DFT results

We ran PBE on the (110) surface of CdGeP2 chalcopyrite (4.0 Å slab) (remark: doubtful: it includes the strain energy of another functional's geometry) and found that its surface energy is 0.47 J/m². When the (111) surface of L12 Fe3Ga (Pm-3m, cubic) (8.4 Å slab) is calculated with PBE, the surface energy is 1.85 J/m². We ran LAK on the (11-20) surface of LaLuO3 (P3m1, trigonal) (7.5 Å slab) (remark: doubtful: it includes the strain energy of another functional's geometry) and found that its surface energy is 1.14 J/m². We ran PBEsol on the (111) surface of Tl2WCl6 (Fm-3m, cubic) (17.4 Å slab) (remark: doubtful: it includes the strain energy of another functional's geometry) and found that its surface energy is 0.06 J/m².